DFT results

Task: estimate the GW (G0W0@PBE) result for InAlO₃ (indium aluminum oxide) (space group R3m, no. 160).
Answer: computed lowest direct bandgap 4.176 eV